Within r2SCAN meta-GGA, TaNiRhIr in Pmmm is found to have a Ni-site μ_spin magnitude (incl. SOC) of 0.47 μB, a Rh-site μ_spin magnitude (incl. SOC) of 0.22 μB, an Ir-site μ_spin magnitude (incl. SOC) of 0.16 μB and a total spin magnetic moment with spin-orbit coupling of 0.68 μB per formula unit.

Al₃Pt₂Sr in C2/m, no. 12 was studied in r2SCAN meta-GGA, where its unscreened plasma frequency equals 3.84 eV, its rms electron group velocity at E_F equals 5.23 ×10⁵ m/s, its figure of merit ρ_0λ equals 18.8 ×10⁻¹⁶ Ω m², its minimum unscreened plasma frequency equals 2.82 eV, its maximum plasma frequency equals 4.94 eV and its figure of merit ρλ along the optimal transport axis equals 12.1 ×10⁻¹⁶ Ω m².

Ba2Pt6GeAs in R-3m was studied in r2SCAN meta-GGA, where its abs(C_Q) for Ge equals 46.6 MHz, its highest NQR transition frequency for Ge equals 7.76 MHz, its As-site V_zz equals -0.88 ×10²¹ V/m², its η_Q(As) equals 0.00, its abs(C_Q) for As equals 6.64 MHz and its highest NQR transition frequency for As equals 3.32 MHz.

Within r²SCAN+rVV10, AgGdTe₂ in P4̄2₁m, no. 113 is found to have a maximum integrated spin magnetization within an atomic sphere of 7.02 μB and an energy difference E_non-AM − E_AM between the most stable non-altermagnetic and altermagnetic orders of -1.4 meV per magnetic atom.

Within r2SCAN meta-GGA, SrNiAs2 in Cmcm is found to have a Sr-site V_zz of -0.58 ×10²¹ V/m², a η_Q(Sr) of 0.03, an abs(C_Q) for Sr of 4.26 MHz, a highest NQR transition frequency for Sr of 0.710 MHz, a Ni-site V_zz of 1.81 ×10²¹ V/m² and a η_Q(Ni) of 0.15.

CoHfSi in Cmcm, no. 63 was studied in r2SCAN meta-GGA, where its real relative permittivity (n² − k²) at 633 nm equals -0.18 and its optical dielectric constant (imaginary part, 633 nm) equals 18.

Within r2SCAN meta-GGA, TiCdNa₂F₈ in Cmmm, no. 65 is found to have a d_NN(Ti–F) of 1.86 Å, a d_NN(Cd–F) of 2.05 Å and a d_NN(Na–F) of 2.22 Å.

Within r2SCAN meta-GGA, ScPa₂B₆C₃ in P6/mmm, no. 191 is found to have an abs(C_Q) for B of 0.995 MHz, a highest NQR transition frequency for B of 0.519 MHz, a C-site V_zz of -1.82 ×10²¹ V/m² and a η_Q(C) of 0.62.

Within r²SCAN+rVV10, Ba2AuGa in R3m is found to have a CIE 1976 lightness of 80, an a* of -3, a CIELAB b* (+ yellow, − blue) of 10 and a chroma (C*_ab) of 10.

Within r2SCAN meta-GGA, PtIr₂Ca₂ in Immm, no. 71 is found to have an average QTAIM charge of Ca of 1.40 e, an average QTAIM charge of Ir of -0.93 e and an average QTAIM charge of Pt of -0.94 e.

Within r2SCAN meta-GGA, Au₃CuPd₈ in P1, no. 1 is found to have a net spin moment of 0.12 Bohr magnetons per atom.

Ag₂Ca in Cmcm, no. 63 was studied in r2SCAN meta-GGA, where its CIE 1976 lightness equals 90, its a* equals -1, its CIELAB b* (+ yellow, − blue) equals 4 and its chroma (C*_ab) equals 4.

Sn₅Al₂Ca₄ in P2/m, no. 10 was studied in r2SCAN meta-GGA, where its spectral position of the reflectivity minimum equals 480 nm and its reflectance at the dip equals 48 %.

Ni₅Co₃ in Pmm2, no. 25 was studied in r2SCAN meta-GGA, where its elastic stiffness constant C11 equals 379 GPa, its elastic stiffness constant C12 equals 131 GPa, its elastic stiffness constant C13 equals 165 GPa, its elastic stiffness constant C22 equals 412 GPa, its elastic stiffness constant C23 equals 137 GPa and its elastic stiffness constant C33 equals 349 GPa.

AuPdNi₂Sc₄ in R3̄m, no. 166 was studied in r2SCAN meta-GGA, where its CIE 1976 lightness equals 69, its a* equals 1, its CIELAB b* (+ yellow, − blue) equals 8 and its chroma (C*_ab) equals 8.

Within r2SCAN meta-GGA, AlGaCa₂O₅ in Cmc2₁, no. 36 is found to have a volume per atom of 11.2 Å³ per atom.

BeAlH5 in C2/c was studied in r²SCAN shifted to the HSE06 gap, where its 589 nm refractive index along an indicatrix axis inclined at 3° to a equals 1.83, its refractive index for 589 nm light polarised parallel to the b-axis equals 1.83 and its refractive index approximately perpendicular to (001) at a wavelength of 589 nm equals 1.88.

Within HSE06 hybrid DFT, ScMnNa₂S₄ in P2/m, no. 10 is found to have a calculated band gap in one spin channel of 2.83 eV.

Sr2MgGa2 in C2/m was studied in r2SCAN meta-GGA, where its unscreened Drude plasma energy equals 2.80 eV, its minimum Drude plasma frequency over polarization directions equals 2.14 eV, its energy of the lowest-lying plasmon equals 10.93 eV, its −Re(ε)/Im(ε) at a wavelength of 633 nm equals 0.12, its solar absorptance of an opaque sample equals 45 % and its luminous transmittance of a 10 nm thick film equals 30 %.

Within r²SCAN+U shifted to the HSE06 gap, MoGdRa₂O₆ in I4/mmm, no. 139 is found to have a n_∞ of 2.22, an electronic part of the relative permittivity (ε_el) of 4.93, an index of refraction n for 589 nm light of 2.32, a Δn (long-wavelength limit) of 0.054, a birefringence (λ = 589 nm) of 0.049 and an optical absorption edge at 1 μm⁻¹ (direct transitions only) of 2.98 eV.

Ti₂PbO₆ in C2/m, no. 12 was studied in r2SCAN meta-GGA, where its elastic stiffness constant C11 equals 243 GPa, its elastic stiffness constant C12 equals 122 GPa, its elastic stiffness constant C13 equals 102 GPa, its elastic stiffness constant C22 equals 316 GPa, its elastic stiffness constant C23 equals 103 GPa and its elastic stiffness constant C33 equals 238 GPa.

CoB in Cmcm, no. 63 was studied in r2SCAN meta-GGA, where its ε″ (interband, 0.5 eV) equals 28, its ε″ (interband, 0.75 eV) equals 24, its ε″ (interband, 1 eV) equals 20, its ε″ (interband, 1.25 eV) equals 22, its ε″ (interband, 1.5 eV) equals 24 and its ε″ (interband, 2 eV) equals 25.

Na2AgSbCl8 in P2/m was studied in HSE06 hybrid DFT, where its calculated band gap equals 0.91 eV.

Rh₂Ta in Cmmm, no. 65 was studied in r2SCAN meta-GGA, where its elastic shear modulus equals 111 GPa, its E equals 294 GPa, its transverse contraction ratio equals 0.32, its calculated density equals 14.4 g cm⁻³, its bulk modulus of elasticity equals 272 GPa and its A^U equals 0.76.

AuPt₃Ba₂Si₄ in P4̄m2, no. 115 was studied in r2SCAN meta-GGA (remark: metallic, and in good metals electrons carry most of the heat), where its B/G ratio equals 2.33, its longitudinal acoustic velocity equals 3.97 km/s, its transverse sound velocity equals 2.07 km/s, its average speed of sound equals 2.32 km/s, its Debye temperature θ_D equals 255 K and its minimal lattice thermal conductivity (k_min) equals 0.61 W/(m K).

C₇H₁₄NNaO₉P₂ in P1̄, no. 2 was studied in r²SCAN+rVV10, where its ∂E_g/∂p equals 2.8 meV/GPa, its calculated derivative of the band gap with respect to ln V equals -0.07 eV, its calculated dE_g^dir/d ln V equals -0.27 eV and its bulk modulus of elasticity equals 24.9 GPa.

Within r²SCAN with spin–orbit coupling, Cu₂SrSiS₄ in I4̄2m, no. 121 is found to have a valence-band spin-splitting energy of 0.00 meV and a conduction-band spin splitting of 0.00 meV.

Within r2SCAN meta-GGA, Ga₄CuPd₃Ca₂ in P4̄m2, no. 115 is found to have a bulk modulus B_0 of 90 GPa.

Within r²SCAN+rVV10, CePbTl₂I₈ in P2/m, no. 10 is found to have a Tl-site V_zz of 9.91 ×10²¹ V/m², a η_Q(Tl) of 0.24, a Pb-site V_zz of -17.4 ×10²¹ V/m² and a η_Q(Pb) of 0.20.

Within r2SCAN meta-GGA, Al₃Ga₂ZnTa₂ in P4̄m2, no. 115 is found to have an elastic shear modulus of 105 GPa, an E of 252 GPa, a transverse contraction ratio of 0.20, a calculated density of 8.71 g cm⁻³, a bulk modulus of elasticity of 141 GPa and an A^U of 0.32.

Pm₆TeO₁₂ in R3̄, no. 148 was studied in r2SCAN meta-GGA, where its CBM effective mass equals 0.85 m_e.

Sc8Cu2In in C2/m was studied in r2SCAN meta-GGA, where its density of electronic states at ε_F equals 0.64 per eV per atom.